Ge2Si2C (Cm), (010) surface, 5.4 Å film by MACE-MPA-0 (machine-learned potential) => surface energy per unit area 1.00 J m⁻²
tetragonal Zr3Ir (I-42m), (101) surface, 12.5 Å film by r2SCAN meta-GGA => surface energy per unit area 1.84 J m⁻²
monoclinic Nb2Mo3 (C2/m), (100) surface, 19.4 Å film by r2SCAN meta-GGA => surface energy per unit area 2.81 J m⁻²
tetragonal NbV4W5 (P4/mmm), (110) surface, 8.7 Å film by DFT-LDA (remark: doubtful: it includes the strain energy of another functional's geometry) => surface energy per unit area 3.39 J m⁻²
monoclinic K2HgTe2 (C2/m), (010) surface, 7.0 Å film by DFT (PBEsol) => surface energy per unit area 0.12 J m⁻²
tetragonal Rb2NiBr5 (I4mm), (100) surface, 7.4 Å film by MACE-MPA-0 (machine-learned potential) => surface energy per unit area 0.07 J m⁻²
tetragonal V3Mo2Ru (P4/mmm), (110) surface, 6.4 Å film by HSE06 hybrid DFT (remark: doubtful: it includes the strain energy of another functional's geometry) => surface energy per unit area 3.22 J m⁻²
rutile MoO2 (P42/mnm), (110) surface, 6.9 Å film by PET-MAD-S 1.6 (machine-learned potential) => surface energy per unit area 1.31 J m⁻²
tetragonal Pt7SnSb2 (I4/mmm), (100) surface, 7.9 Å film by BEEF-vdW (remark: doubtful: it includes the strain energy of another functional's geometry) => surface energy per unit area 1.17 J m⁻²
half-Heusler ScNiSb, (110) surface, 12.8 Å film by DFT-LDA (remark: doubtful: it includes the strain energy of another functional's geometry) => surface energy per unit area 1.80 J m⁻²
monoclinic Ag2B2SSe3 (C2), (100) surface, 13.5 Å film by r2SCAN meta-GGA => surface energy per unit area 0.46 J m⁻²
rhombohedral W3Mo2 (R-3m), (0001) surface, 9.1 Å film by EAM (force field) => surface energy per unit area 3.33 J m⁻²